Relaxed structures from a DFT study of an As vacancy near the interface of pseudomorphic In0.5Al0.5As on In0.5Ga0.5As(001)

They can include metastable forms and reference structures, such as a clean host or a free molecule. Learned potentials proposed many of the starting structures, and made any amorphous part.

A periodic cell (Al24As95Ga24In48, charge +3), relaxed in HSE06:
191
Lattice="11.8138 0 0 0 11.8138 0 0 0 35.1779" pbc="T T T"
As 4.314 1.447 0.653
As 10.217 1.458 0.674
As 1.592 4.412 0.67
As 7.504 4.415 0.669
As 4.314 7.35 0.666
As 10.216 7.359 0.666
As 1.592 10.32 0.659
As 7.505 10.322 0.663
Ga 2.948 2.911 2.092
Ga 8.861 2.941 2.118
In 5.911 5.883 2.115
In 11.802 5.88 2.112
Ga 2.939 8.824 2.09
Ga 8.855 8.836 2.104
In 0.009 11.799 2.106
In 5.92 11.807 2.1
As 1.587 1.459 3.607
As 7.497 1.459 3.607
As 4.321 4.369 3.575
As 10.223 4.409 3.609
As 1.584 7.356 3.593
As 7.499 7.362 3.6
As 4.316 10.313 3.555
As 10.23 10.317 3.581
Ga 2.929 5.819 4.985
Ga 8.857 5.886 5.047
In 5.886 8.849 4.999
In 11.791 8.825 5.03
Ga 2.965 11.766 4.991
Ga 8.894 11.807 5.022
In 5.907 2.931 5.06
In 11.807 2.93 5.059
As 1.586 4.406 6.541
As 7.497 4.414 6.542
As 4.346 7.282 6.451
As 10.221 7.362 6.539
As 1.577 10.348 6.529
As 7.524 10.271 6.495
As 4.262 1.435 6.558
As 10.229 1.454 6.551
Ga 2.636 8.484 7.638
In 6.224 0.279 7.738
Ga 2.959 2.978 8.024
Ga 8.892 2.971 7.997
In 5.898 5.859 8.012
In 11.802 5.881 7.997
Ga 8.896 8.852 8.002
In 11.785 11.786 8.037
As 7.524 7.349 9.439
As 1.571 1.491 9.478
As 4.314 4.423 9.495
As 10.235 4.429 9.493
As 1.571 7.381 9.512
As 10.204 10.33 9.495
As 7.533 1.532 9.554
Ga 8.901 0.014 10.971
In 5.903 3.006 10.993
In 11.8 2.984 11.003
Ga 2.954 5.88 10.951
Ga 8.888 5.894 10.977
In 11.784 8.884 10.97
Ga 2.641 0.378 11.344
In 6.217 8.595 11.268
As 1.582 4.468 12.449
As 4.259 7.409 12.429
As 10.226 7.394 12.441
As 10.223 1.49 12.452
As 4.356 1.566 12.536
As 7.498 4.466 12.45
As 1.572 10.338 12.46
As 7.524 10.428 12.489
Ga 8.857 2.977 13.929
In 5.903 5.932 13.948
Ga 8.888 8.874 13.95
In 5.891 0.015 14.015
In 11.79 0.036 13.977
Ga 2.932 3.04 13.986
In 11.805 5.931 13.95
Ga 2.962 8.905 13.981
As 1.586 1.518 15.394
As 7.501 1.519 15.396
As 10.222 4.438 15.383
As 4.32 4.476 15.415
As 1.584 7.417 15.386
As 7.496 7.419 15.382
As 4.314 10.346 15.431
As 10.227 10.345 15.408
Ga 2.94 0.035 16.881
Ga 8.856 0.026 16.872
In 5.91 2.981 16.897
In 11.804 2.98 16.895
Ga 2.947 5.949 16.881
Ga 8.86 5.922 16.855
In 0.005 8.877 16.903
In 5.918 8.869 16.908
As 4.314 1.491 18.324
As 10.22 1.484 18.326
As 1.589 4.466 18.32
As 7.502 4.468 18.323
As 4.315 7.395 18.336
As 10.217 7.386 18.317
As 1.589 10.374 18.33
As 7.502 10.371 18.327
In 5.903 0.019 19.821
In 11.807 0.019 19.827
Al 2.948 2.976 19.78
Al 8.857 2.972 19.78
In 5.906 5.921 19.826
In 11.808 5.923 19.82
Al 2.951 8.883 19.787
Al 8.861 8.875 19.779
As 1.6 1.51 21.242
As 7.506 1.508 21.243
As 4.305 4.427 21.245
As 10.212 4.427 21.244
As 1.598 7.414 21.241
As 7.508 7.415 21.243
As 4.307 10.339 21.246
As 10.211 10.332 21.245
Al 2.95 0.014 22.699
Al 8.857 0.01 22.698
In 5.904 2.963 22.734
In 11.811 2.965 22.733
Al 2.95 5.919 22.698
Al 8.858 5.918 22.699
In 5.905 8.871 22.733
In 11.811 8.87 22.734
As 4.305 1.471 24.166
As 10.212 1.47 24.163
As 1.6 4.452 24.164
As 7.507 4.451 24.164
As 4.305 7.378 24.163
As 10.212 7.377 24.165
As 1.6 10.359 24.164
As 7.507 10.359 24.165
In 5.904 0.004 25.643
In 11.811 0.004 25.642
Al 2.95 2.958 25.615
Al 8.857 2.958 25.614
In 5.904 5.911 25.642
In 11.811 5.911 25.643
Al 2.951 8.865 25.614
Al 8.858 8.864 25.615
As 1.6 1.488 27.084
As 7.507 1.489 27.084
As 4.306 4.419 27.084
As 10.212 4.419 27.084
As 1.6 7.396 27.084
As 7.507 7.395 27.084
As 4.305 10.326 27.084
As 10.212 10.326 27.084
Al 2.95 5.904 28.53
Al 8.857 5.904 28.531
Al 2.951 11.811 28.531
Al 8.858 11.811 28.53
In 5.904 2.95 28.552
In 11.811 2.951 28.551
In 5.904 8.858 28.551
In 11.811 8.857 28.552
As 4.306 1.461 30.005
As 10.212 1.462 30.004
As 1.6 4.432 30.004
As 7.507 4.432 30.005
As 4.305 7.368 30.003
As 10.212 7.369 30.005
As 1.6 10.338 30.005
As 7.507 10.339 30.004
Al 2.95 2.943 31.447
Al 8.858 2.944 31.447
Al 2.95 8.847 31.446
Al 8.857 8.851 31.447
In 5.904 5.898 31.459
In 11.811 5.897 31.46
In 5.906 11.804 31.461
In 11.811 11.805 31.459
As 1.598 1.469 32.926
As 7.508 1.469 32.927
As 4.306 4.412 32.923
As 10.212 4.413 32.926
As 1.599 7.373 32.927
As 7.506 7.375 32.926
As 4.308 10.315 32.922
As 10.212 10.322 32.924
In 5.907 2.942 34.368
In 11.808 2.938 34.371
Al 2.949 5.885 34.366
Al 8.857 5.891 34.366
In 5.904 8.842 34.371
In 11.806 8.842 34.367
Al 2.952 11.792 34.358
Al 8.862 11.801 34.367

A periodic cell (Al24As95Ga24In48, charge +1), relaxed in HSE06:
191
Lattice="11.8138 0 0 0 11.8138 0 0 0 35.1779" pbc="T T T"
As 4.318 1.426 0.693
As 10.225 1.428 0.717
As 1.606 4.394 0.708
As 7.506 4.398 0.708
As 4.323 7.317 0.72
As 10.221 7.342 0.697
As 1.596 10.307 0.706
As 7.509 10.307 0.702
Ga 2.958 2.892 2.158
Ga 8.856 2.909 2.17
In 5.903 5.831 2.202
In 11.808 5.861 2.157
Ga 2.958 8.815 2.151
Ga 8.861 8.815 2.159
In 0.004 11.767 2.189
In 5.915 11.779 2.166
As 10.228 4.379 3.635
As 1.597 7.333 3.624
As 7.497 7.342 3.637
As 4.32 10.294 3.627
As 1.608 1.429 3.66
As 7.493 1.434 3.656
As 4.346 4.291 3.672
As 10.205 10.297 3.653
Ga 2.945 5.795 5.033
In -0.001 2.903 5.102
Ga 8.856 5.853 5.082
In 11.799 8.8 5.074
In 5.939 8.863 5.086
Ga 3.01 11.785 5.108
Ga 8.833 11.773 5.13
In 5.896 2.799 5.221
As 4.363 7.267 6.473
As 10.227 1.434 6.579
As 1.609 4.367 6.568
As 7.489 4.389 6.569
As 10.229 7.325 6.551
As 1.575 10.333 6.56
As 7.453 10.327 6.629
As 4.371 1.254 6.762
Ga 2.671 8.491 7.677
Ga 3.007 2.912 8.023
Ga 8.83 2.899 8.027
In 11.792 5.829 8.013
Ga 8.847 8.806 7.982
In 5.941 5.878 8.061
In 11.773 11.761 8.078
In 5.796 11.422 8.427
As 7.446 1.427 9.485
As 1.561 1.498 9.484
As 4.313 4.428 9.497
As 10.168 4.426 9.493
As 1.547 7.364 9.5
As 7.449 7.45 9.501
As 10.148 10.329 9.498
In 5.807 9.27 10.582
In 5.946 2.988 10.94
In 11.776 8.912 10.931
Ga 8.842 0.058 10.991
In 11.797 3.025 10.986
Ga 3.005 5.958 10.958
Ga 8.833 5.964 10.955
Ga 2.708 0.353 11.283
As 4.38 7.608 12.223
As 10.228 1.525 12.436
As 1.605 4.505 12.418
As 7.491 4.488 12.422
As 10.228 7.414 12.416
As 1.571 10.363 12.428
As 7.453 10.366 12.374
As 4.371 1.589 12.514
In 5.899 6.069 13.784
In 5.94 0.009 13.928
In 11.797 0.065 13.934
Ga 8.859 3.01 13.895
Ga 2.949 3.071 13.941
In 0.004 5.957 13.908
Ga 3.006 8.9 13.86
Ga 8.835 8.901 13.851
As 4.351 4.564 15.317
As 7.493 7.445 15.338
As 1.611 7.454 15.329
As 10.204 10.364 15.34
As 1.599 1.545 15.362
As 7.5 1.54 15.359
As 10.229 4.47 15.358
As 4.317 10.373 15.362
Ga 8.862 0.049 16.819
Ga 2.957 0.051 16.823
In 5.905 3.038 16.808
Ga 2.961 5.978 16.814
Ga 8.857 5.954 16.807
In 0.006 8.91 16.82
In 5.912 8.904 16.842
In 11.812 3.003 16.851
As 4.325 1.532 18.27
As 10.225 1.506 18.295
As 1.606 4.492 18.281
As 7.505 4.486 18.287
As 4.321 7.423 18.299
As 10.228 7.419 18.275
As 1.594 10.39 18.285
As 7.506 10.389 18.29
Al 2.957 2.997 19.739
Al 8.86 2.991 19.743
Al 2.954 8.903 19.747
Al 8.867 8.897 19.74
In 0.002 0.035 19.78
In 5.908 0.051 19.763
In 0.002 5.947 19.768
In 5.91 5.944 19.779
As 1.609 1.524 21.215
As 7.513 1.522 21.22
As 4.313 4.447 21.221
As 10.221 4.45 21.215
As 1.605 7.429 21.218
As 7.517 7.429 21.217
As 4.314 10.365 21.213
As 10.22 10.352 21.221
Al 2.957 0.028 22.675
Al 8.862 0.024 22.676
In 0.003 2.979 22.7
In 5.908 2.977 22.705
Al 2.955 5.932 22.675
Al 8.864 5.931 22.675
In 0.002 8.883 22.706
In 5.909 8.889 22.697
As 4.315 7.392 24.148
As 4.313 1.483 24.154
As 10.221 1.483 24.15
As 1.607 4.46 24.151
As 7.514 4.46 24.151
As 10.22 7.388 24.153
As 1.608 10.368 24.151
As 7.513 10.366 24.152
In 0.002 0.011 25.633
In 5.909 0.01 25.633
Al 2.956 2.964 25.608
Al 8.863 2.964 25.607
In 0.002 5.916 25.633
In 5.909 5.918 25.631
Al 2.957 8.871 25.606
Al 8.863 8.87 25.608
As 1.607 1.49 27.086
As 7.514 1.491 27.084
As 4.314 4.422 27.085
As 10.22 4.422 27.085
As 1.607 7.398 27.083
As 7.514 7.397 27.085
As 4.313 10.329 27.085
As 10.22 10.329 27.085
Al 2.955 5.903 28.538
Al 8.863 5.902 28.54
Al 2.957 11.809 28.54
Al 8.862 11.81 28.539
In 0.002 2.949 28.562
In 5.909 2.948 28.563
In 0.002 8.855 28.562
In 5.909 8.856 28.562
As 4.314 1.453 30.021
As 10.219 1.456 30.017
As 1.607 4.429 30.018
As 7.514 4.428 30.018
As 4.313 7.362 30.016
As 10.221 7.362 30.019
As 1.608 10.334 30.019
As 7.513 10.336 30.018
Al 2.955 2.934 31.472
Al 8.863 2.935 31.473
In 0.002 5.887 31.493
In 5.908 5.889 31.488
Al 2.956 8.839 31.472
Al 8.862 8.842 31.472
In 0.002 11.796 31.488
In 5.909 11.791 31.497
As 4.313 4.398 32.949
As 10.22 10.306 32.949
As 1.604 1.458 32.951
As 7.516 1.459 32.953
As 10.22 4.395 32.955
As 1.608 7.364 32.954
As 7.512 7.365 32.95
As 4.314 10.295 32.958
In 0 2.917 34.425
In 5.909 2.924 34.416
Al 2.957 5.871 34.407
Al 8.859 5.874 34.405
In 0.001 8.83 34.415
In 5.909 8.816 34.429
Al 2.953 11.777 34.401
Al 8.867 11.782 34.407

A periodic cell (Al24As95Ga24In48, charge -1), relaxed in HSE06:
191
Lattice="11.8138 0 0 0 11.8138 0 0 0 35.1779" pbc="T T T"
As 4.299 1.404 0.691
As 10.194 1.417 0.721
As 1.589 4.397 0.702
As 7.49 4.388 0.71
As 4.3 7.305 0.739
As 10.203 7.334 0.696
As 1.567 10.309 0.729
As 7.473 10.311 0.696
Ga 2.941 2.885 2.156
Ga 8.831 2.897 2.198
In 5.88 5.802 2.232
In 11.795 5.86 2.178
Ga 2.939 8.817 2.193
Ga 8.829 8.815 2.158
In 5.873 11.754 2.204
In 11.763 11.754 2.233
As 1.568 1.451 3.635
As 10.213 4.372 3.641
As 1.573 7.326 3.637
As 7.498 7.319 3.618
As 7.455 1.426 3.671
As 4.322 4.257 3.68
As 4.291 10.286 3.67
As 10.126 10.287 3.67
In 11.789 2.902 5.136
Ga 2.955 5.799 5.059
Ga 8.844 5.842 5.11
In 5.921 8.781 5.1
In 11.759 8.803 5.082
Ga 2.908 11.8 5.128
Ga 8.754 11.759 5.193
In 5.871 2.779 5.272
As 4.29 7.281 6.474
As 1.517 10.304 6.497
As 10.18 1.445 6.593
As 1.588 4.379 6.578
As 7.485 4.378 6.594
As 10.208 7.325 6.57
As 7.342 10.301 6.684
As 4.322 1.222 6.78
Ga 3.228 9.083 7.879
Ga 2.999 2.919 8.026
In 5.902 5.916 8.005
Ga 8.818 8.82 8
In 11.777 11.745 8.011
Ga 8.796 2.882 8.104
In 0.079 5.954 8.053
In 5.29 10.962 8.398
As 7.331 1.279 9.325
As 1.734 7.532 9.373
As 1.564 1.472 9.477
As 4.325 4.435 9.493
As 10.222 4.464 9.461
As 7.434 7.436 9.516
As 10.176 10.322 9.493
In 5.905 9.283 10.738
In 6.007 2.933 10.834
Ga 8.814 0.087 10.898
Ga 2.99 6.023 10.886
Ga 8.861 5.953 10.935
In 0.04 8.865 10.858
In 0.001 3.033 10.963
Ga 2.764 0.331 11.255
As 4.399 7.59 12.254
As 10.229 1.525 12.396
As 1.638 4.521 12.385
As 7.5 4.461 12.386
As 10.261 7.428 12.393
As 1.588 10.358 12.413
As 7.563 10.402 12.447
As 4.406 1.611 12.487
In 5.928 6.045 13.761
Ga 3.02 8.902 13.847
In 5.957 0.027 13.907
In 11.811 0.072 13.883
Ga 8.877 3.009 13.859
Ga 2.981 3.083 13.903
In 0.024 5.955 13.867
Ga 8.911 8.908 13.87
As 1.619 1.549 15.335
As 10.248 4.472 15.34
As 4.375 4.56 15.32
As 1.625 7.446 15.325
As 7.526 7.434 15.325
As 7.526 1.544 15.358
As 4.339 10.38 15.355
As 10.262 10.379 15.363
Ga 2.974 0.058 16.798
Ga 8.887 0.052 16.807
In 0.019 3.002 16.819
In 5.928 3.036 16.797
Ga 2.981 5.977 16.799
Ga 8.88 5.95 16.791
In 0.045 8.908 16.821
In 5.939 8.898 16.81
As 4.34 1.534 18.267
As 10.246 1.515 18.293
As 1.622 4.486 18.275
As 7.527 4.484 18.289
As 4.341 7.43 18.292
As 10.247 7.421 18.274
As 1.627 10.393 18.291
As 7.526 10.384 18.282
In 5.923 0.044 19.744
Al 2.971 2.995 19.731
Al 8.877 2.991 19.739
Al 2.978 8.904 19.744
Al 8.882 8.894 19.732
In 0.019 0.034 19.763
In 0.017 5.943 19.752
In 5.924 5.944 19.761
As 1.622 1.521 21.216
As 7.524 1.516 21.215
As 4.326 4.451 21.218
As 10.235 4.452 21.217
As 1.619 7.425 21.214
As 7.529 7.426 21.217
As 4.332 10.368 21.218
As 10.233 10.355 21.218
Al 2.966 0.026 22.674
Al 8.871 0.021 22.671
In 0.012 2.975 22.694
In 5.917 2.973 22.694
Al 2.965 5.93 22.672
Al 8.873 5.929 22.673
In 0.012 8.879 22.695
In 5.921 8.885 22.693
As 4.321 7.39 24.149
As 4.321 1.483 24.154
As 10.227 1.481 24.151
As 1.613 4.457 24.151
As 7.52 4.456 24.15
As 10.227 7.388 24.152
As 1.613 10.364 24.15
As 7.521 10.364 24.153
In 0.004 0.004 25.633
In 5.911 0.005 25.633
Al 2.959 2.961 25.608
Al 8.865 2.959 25.608
In 0.005 5.912 25.632
In 5.911 5.912 25.631
Al 2.959 8.867 25.607
Al 8.866 8.867 25.608
As 1.606 1.488 27.085
As 7.512 1.488 27.086
As 4.314 4.418 27.087
As 10.22 4.419 27.085
As 1.606 7.395 27.084
As 7.514 7.394 27.084
As 4.313 10.326 27.086
As 10.219 10.325 27.087
Al 2.951 5.896 28.543
Al 8.859 5.898 28.543
Al 2.951 11.805 28.544
Al 8.856 11.804 28.545
In 5.903 2.94 28.573
In 11.812 2.943 28.569
In 5.905 8.849 28.568
In 11.81 8.848 28.57
As 4.305 1.446 30.025
As 10.213 1.45 30.017
As 1.599 4.426 30.021
As 7.506 4.427 30.017
As 4.306 7.354 30.017
As 10.213 7.355 30.023
As 1.598 10.333 30.017
As 7.504 10.332 30.022
Al 2.943 2.928 31.483
Al 8.852 2.929 31.476
In 5.897 5.88 31.504
In 11.805 5.879 31.512
Al 2.944 8.833 31.474
Al 8.85 8.835 31.482
In 5.892 11.779 31.515
In 11.802 11.788 31.504
As 7.5 1.457 32.947
As 1.588 1.455 32.955
As 4.301 4.389 32.954
As 10.206 4.384 32.957
As 1.597 7.366 32.954
As 7.496 7.362 32.955
As 4.291 10.28 32.961
As 10.205 10.297 32.954
In 5.893 2.908 34.438
Al 2.943 5.871 34.418
Al 8.842 5.865 34.417
In 11.804 8.825 34.439
Al 2.927 11.764 34.417
Al 8.841 11.777 34.415
In 11.794 2.907 34.45
In 5.881 8.802 34.453

A periodic cell (Al24As95Ga24In48, charge -3), relaxed in HSE06:
191
Lattice="11.8138 0 0 0 11.8138 0 0 0 35.1779" pbc="T T T"
As 4.349 1.401 0.703
As 10.255 1.414 0.718
As 1.636 4.396 0.72
As 7.539 4.401 0.707
As 4.344 7.316 0.722
As 10.25 7.322 0.704
As 1.645 10.303 0.705
As 7.542 10.312 0.719
Ga 2.995 2.88 2.192
Ga 8.89 2.904 2.197
In 5.939 5.841 2.227
In 0.036 5.867 2.215
Ga 2.994 8.812 2.209
Ga 8.906 8.811 2.198
In 0.054 11.761 2.212
In 5.942 11.764 2.232
As 10.262 4.368 3.648
As 7.526 7.35 3.646
As 10.301 10.259 3.65
As 1.642 1.421 3.674
As 7.54 1.437 3.67
As 4.375 4.305 3.656
As 1.636 7.334 3.663
As 4.351 10.28 3.674
Ga 3.015 5.808 5.104
Ga 8.891 5.859 5.118
Ga 8.926 11.745 5.116
In 5.931 2.84 5.232
In 0.038 2.894 5.154
In 0.083 8.82 5.199
In 5.942 8.807 5.183
Ga 3.001 11.759 5.198
As 10.275 1.404 6.6
As 1.643 4.362 6.592
As 7.532 4.399 6.591
As 4.354 7.254 6.553
As 10.257 7.319 6.572
As 7.575 10.3 6.566
As 4.41 1.31 6.722
As 1.699 10.255 6.677
Ga 3.011 2.879 8.091
Ga 8.894 2.918 8.058
In 0.002 5.823 8.052
In 6.017 5.937 8.122
Ga 8.838 8.755 8.074
In 0.07 11.756 8.108
Ga 3.133 8.729 8.176
In 5.981 11.531 8.289
As 7.513 1.486 9.496
As 10.217 4.403 9.518
As 4.32 4.455 9.508
As 1.525 7.335 9.485
As 10.192 10.329 9.5
As 1.676 1.4 9.588
As 7.336 7.592 9.64
In 4.64 9.846 10.084
Ga 8.785 6 10.863
In 0.026 2.93 10.968
In 5.893 2.949 10.961
Ga 2.956 5.986 10.983
In 11.798 8.872 10.958
Ga 8.773 11.778 11.011
Ga 3.068 11.716 11.141
As 4.363 7.695 12.141
As 7.244 10.206 12.171
As 10.174 1.508 12.424
As 1.575 4.478 12.427
As 7.46 4.507 12.39
As 10.167 7.417 12.41
As 4.303 1.561 12.526
As 1.465 10.386 12.513
In 5.839 6.12 13.689
Ga 8.725 8.97 13.741
Ga 8.813 3.017 13.849
Ga 2.928 8.869 13.797
In 5.96 11.79 13.797
In 11.716 0.06 13.94
Ga 2.945 3.055 13.913
In 11.772 5.958 13.857
As 7.462 1.519 15.331
As 10.193 4.469 15.345
As 4.324 4.59 15.298
As 1.563 7.432 15.336
As 7.458 7.45 15.301
As 4.288 10.377 15.304
As 10.116 10.363 15.346
As 1.566 1.537 15.358
In 5.872 3.036 16.741
Ga 2.941 0.033 16.766
Ga 8.81 0.05 16.798
In 11.784 2.998 16.812
Ga 2.928 5.974 16.79
Ga 8.812 5.962 16.756
In 5.868 8.91 16.77
In 11.767 8.913 16.766
As 4.294 1.536 18.251
As 10.191 1.511 18.292
As 1.578 4.478 18.284
As 7.477 4.471 18.269
As 4.291 7.436 18.29
As 10.186 7.423 18.266
As 1.568 10.374 18.267
As 7.458 10.375 18.288
In 11.796 0.031 19.731
In 5.872 0.053 19.724
Al 2.934 2.988 19.719
Al 8.834 2.993 19.725
In 5.884 5.942 19.728
In 11.785 5.95 19.726
Al 2.925 8.903 19.726
Al 8.832 8.896 19.72
As 1.588 1.508 21.212
As 7.489 1.511 21.214
As 4.294 4.45 21.212
As 10.199 4.455 21.212
As 1.582 7.417 21.214
As 7.491 7.414 21.213
As 4.287 10.37 21.212
As 10.199 10.356 21.212
Al 2.938 0.024 22.668
Al 8.846 0.022 22.661
In 5.892 2.978 22.677
In 11.8 2.977 22.671
Al 2.938 5.928 22.661
Al 8.846 5.93 22.665
In 5.89 8.889 22.668
In 11.798 8.884 22.677
As 10.21 1.482 24.146
As 1.594 4.449 24.148
As 4.302 7.391 24.144
As 7.501 10.357 24.147
As 4.303 1.483 24.151
As 7.502 4.451 24.151
As 10.209 7.388 24.151
As 1.593 10.357 24.151
In 5.903 0.009 25.622
In 11.808 0.01 25.622
Al 2.949 2.961 25.604
Al 8.857 2.961 25.602
In 5.901 5.918 25.619
In 11.809 5.915 25.621
Al 2.949 8.867 25.602
Al 8.855 8.868 25.602
As 1.605 1.484 27.085
As 7.512 1.485 27.084
As 4.313 4.419 27.082
As 10.22 4.418 27.084
As 1.605 7.391 27.084
As 7.511 7.391 27.084
As 4.313 10.324 27.084
As 10.219 10.325 27.083
Al 2.96 5.898 28.541
Al 8.866 5.9 28.542
Al 2.96 11.806 28.543
Al 8.867 11.806 28.541
In 0.006 2.948 28.567
In 5.913 2.948 28.567
In 0.006 8.855 28.566
In 5.913 8.854 28.567
As 4.324 1.447 30.019
As 10.23 1.447 30.018
As 1.616 4.425 30.019
As 7.522 4.426 30.02
As 4.323 7.352 30.016
As 10.23 7.354 30.019
As 1.615 10.331 30.02
As 7.524 10.332 30.017
Al 2.97 2.931 31.482
Al 8.877 2.931 31.48
In 0.017 5.886 31.512
In 5.922 5.886 31.514
Al 2.971 8.834 31.48
Al 8.877 8.839 31.482
In 0.016 11.794 31.513
In 5.926 11.791 31.512
As 4.34 10.282 32.95
As 1.626 1.459 32.956
As 7.534 1.459 32.955
As 4.332 4.385 32.956
As 10.241 4.383 32.952
As 1.627 7.364 32.955
As 7.531 7.368 32.955
As 10.24 10.293 32.955
Al 2.979 5.869 34.427
Al 8.887 5.869 34.418
Al 2.987 11.768 34.412
Al 8.888 11.779 34.426
In 0.026 2.919 34.46
In 5.932 2.916 34.456
In 0.029 8.826 34.456
In 5.935 8.822 34.468

A periodic cell (Al24As95Ga24In48, charge +2, net moment 1 μB), relaxed in HSE06:
191
Lattice="11.8138 0 0 0 11.8138 0 0 0 35.1779" pbc="T T T"
As 4.314 1.434 0.673
As 10.221 1.439 0.694
As 1.598 4.4 0.688
As 7.504 4.403 0.686
As 4.318 7.33 0.693
As 10.218 7.348 0.68
As 1.592 10.311 0.683
As 7.506 10.311 0.681
Ga 2.952 2.898 2.125
Ga 8.859 2.922 2.14
In 11.804 5.868 2.132
Ga 2.948 8.817 2.12
Ga 8.857 8.823 2.13
In 0.003 11.778 2.149
In 5.915 11.787 2.132
In 5.904 5.849 2.158
As 1.596 1.439 3.632
As 7.494 1.443 3.627
As 4.333 4.323 3.627
As 10.225 4.39 3.619
As 1.591 7.341 3.605
As 7.497 7.346 3.613
As 4.315 10.301 3.593
As 10.212 10.303 3.622
Ga 2.934 5.803 5.008
In 5.909 8.845 5.038
In 11.8 8.811 5.05
In 5.906 2.857 5.142
In 11.809 2.913 5.079
Ga 8.858 5.867 5.061
Ga 2.985 11.775 5.053
Ga 8.859 11.795 5.078
As 4.351 7.27 6.461
As 10.233 7.336 6.539
As 1.576 10.337 6.547
As 10.228 1.441 6.566
As 1.596 4.382 6.553
As 7.494 4.398 6.551
As 7.493 10.281 6.554
As 4.319 1.342 6.659
Ga 2.663 8.493 7.667
Ga 2.98 2.94 8.021
Ga 8.858 2.932 8.004
In 11.798 5.849 8.005
In 5.915 5.86 8.029
Ga 8.879 8.819 7.984
In 5.979 11.712 8.127
In 11.779 11.77 8.059
As 1.565 1.493 9.481
As 7.496 1.489 9.536
As 4.309 4.425 9.496
As 10.194 4.428 9.494
As 1.556 7.372 9.505
As 7.492 7.39 9.453
As 10.17 10.329 9.496
In 11.779 8.901 10.949
In 5.984 8.981 10.875
Ga 8.879 0.045 10.989
In 5.92 3.004 10.975
In 11.8 3.008 10.992
Ga 2.977 5.923 10.956
Ga 8.856 5.933 10.972
Ga 2.689 0.353 11.299
As 4.323 7.513 12.322
As 10.234 1.515 12.448
As 1.593 4.489 12.433
As 7.495 4.481 12.44
As 10.227 7.406 12.427
As 1.572 10.352 12.441
As 7.497 10.415 12.44
As 4.361 1.579 12.525
Ga 8.859 2.997 13.914
In 11.811 5.946 13.929
In 5.904 6.012 13.861
Ga 2.982 8.901 13.914
Ga 8.86 8.883 13.898
In 5.913 0.022 13.975
In 11.799 0.052 13.956
Ga 2.939 3.058 13.962
As 1.594 1.535 15.38
As 7.5 1.535 15.38
As 4.336 4.528 15.36
As 10.225 4.458 15.372
As 1.596 7.439 15.357
As 7.493 7.436 15.363
As 4.313 10.361 15.392
As 10.212 10.359 15.369
Ga 8.858 0.04 16.845
Ga 8.858 5.942 16.833
Ga 2.953 5.966 16.846
Ga 2.95 0.045 16.851
In 5.905 3.018 16.851
In 11.808 2.994 16.873
In 0.003 8.898 16.858
In 5.913 8.892 16.875
As 4.32 1.515 18.295
As 10.222 1.498 18.31
As 1.598 4.482 18.3
As 7.502 4.481 18.306
As 4.317 7.413 18.316
As 10.223 7.406 18.296
As 1.591 10.385 18.305
As 7.503 10.384 18.308
In 5.905 0.039 19.791
In 11.811 0.029 19.802
Al 2.953 2.988 19.758
Al 8.858 2.984 19.761
In 5.906 5.936 19.802
In 11.812 5.938 19.793
Al 2.951 8.896 19.765
Al 8.863 8.889 19.759
As 1.604 1.519 21.228
As 7.509 1.517 21.231
As 4.308 4.439 21.232
As 10.216 4.441 21.228
As 1.601 7.424 21.229
As 7.512 7.424 21.23
As 10.215 10.344 21.232
As 4.31 10.355 21.227
Al 2.953 0.022 22.686
Al 8.859 0.018 22.686
In 5.905 2.972 22.719
In 11.813 2.973 22.716
Al 2.952 5.927 22.686
Al 8.86 5.926 22.686
In 5.906 8.883 22.714
In 11.813 8.878 22.719
As 4.309 1.478 24.159
As 10.216 1.477 24.156
As 1.603 4.457 24.157
As 7.51 4.457 24.157
As 4.309 7.386 24.155
As 10.215 7.383 24.158
As 1.603 10.364 24.156
As 7.509 10.363 24.158
In 5.905 0.007 25.637
In 11.813 0.008 25.637
Al 2.952 2.962 25.611
Al 8.86 2.961 25.61
In 5.905 5.915 25.636
In 11.812 5.914 25.637
Al 2.953 8.869 25.609
Al 8.859 8.868 25.61
As 1.603 1.489 27.084
As 7.51 1.49 27.083
As 4.309 4.421 27.084
As 10.215 4.421 27.084
As 1.603 7.397 27.083
As 7.51 7.396 27.084
As 4.309 10.328 27.084
As 10.216 10.328 27.084
Al 2.952 5.903 28.533
Al 8.859 5.903 28.534
Al 2.953 11.809 28.535
Al 8.859 11.81 28.534
In 5.905 2.948 28.557
In 11.812 2.949 28.556
In 5.905 8.856 28.555
In 11.812 8.855 28.556
As 4.309 1.456 30.013
As 10.215 1.458 30.01
As 1.603 4.429 30.01
As 7.51 4.429 30.011
As 4.308 7.364 30.009
As 10.216 7.364 30.011
As 1.604 10.335 30.011
As 7.509 10.336 30.01
Al 2.952 2.937 31.459
Al 8.86 2.938 31.459
In 5.905 5.891 31.472
In 11.812 5.89 31.476
Al 2.952 8.842 31.459
Al 8.859 8.845 31.458
In 5.906 11.795 31.479
In 11.812 11.798 31.472
As 1.6 1.461 32.937
As 7.511 1.461 32.939
As 4.309 4.403 32.935
As 10.216 4.402 32.94
As 1.603 7.367 32.94
As 7.509 7.367 32.936
As 4.31 10.302 32.94
As 10.215 10.312 32.935
In 5.906 2.929 34.391
In 11.811 2.924 34.397
Al 2.952 5.875 34.386
Al 8.857 5.88 34.384
In 5.906 8.825 34.4
In 11.809 8.834 34.389
Al 2.951 11.782 34.379
Al 8.863 11.789 34.386
